Calculated properties

Formula, Space group, System, Method, Remark, Result
Cr3Ir, "Pm-3n, no. 223", "biaxially strained by +3% in the (001) plane, cell otherwise fixed", DFT-PBEsol, -, N(E) within ~0.2 eV of E_F 1.612 states/eV per atom; strain-induced change in total energy 41.92 meV per atom; mean in-plane stress σ_∥ (positive = tensile) 17.94 GPa
MgCo6GaC2, Fm-3m, "+3% uniaxial strain along [111], other dimensions held", DFT-PBEsol, -, N(E) within ~0.2 eV of E_F 0.742 states/eV per atom; spin polarisation of the electronic states near the Fermi level -31.72 %; highest spin moment of any atom 0.189 Bohr magnetons; uniaxial stress (tension positive) 10.04 GPa
Al2Zr2TeSe, P4mm, -, DFT (LDA), -, N(E) within ~0.2 eV of E_F 0.697 states/eV per atom
IrPb, "P6_3/mmc, no. 194", -, rev-vdW-DF2, -, N(E) within ~0.2 eV of E_F 0.488 states/eV per atom; mean Fermi velocity ⟨v_F⟩ 6.103 10⁵ m/s
Fe7Ni, "Cmmm, no. 65", -, DFT-PBEsol, -, N(E) within ~0.2 eV of E_F 1.010 states/eV per atom; spin polarisation of the electronic states near the Fermi level 19.49 %; highest spin moment of any atom 2.343 Bohr magnetons
Ta3TeSe5, "Cm, no. 8", -, BEEF-vdW, doubtful, N(E) within ~0.2 eV of E_F 0.416 states/eV per atom
Ti3Fe4Ga, "P4/mmm, no. 123", (001) plane strained biaxially by +1.5%, AM05, doubtful, N(E) within ~0.2 eV of E_F 0.740 states/eV per atom
Cu5Al4, "I4/mmm, no. 139", uniaxially strained by -1% along [100], mBEEF, -, N(E) within ~0.2 eV of E_F 0.314 states/eV per atom